Benchmark for CoGeTe (Pbca)

### Band gap
| source | value | notes |
|---|---|---|
| experiment | 0.6 eV | orthorhombic, approximate |
| PBEsol | 0.00 eV | calculated |
| HSE06 | 0.79 eV | calculated |
| r2SCAN | 0.25 eV | calculated |
| r²SCAN+rVV10 | 0.24 eV | calculated |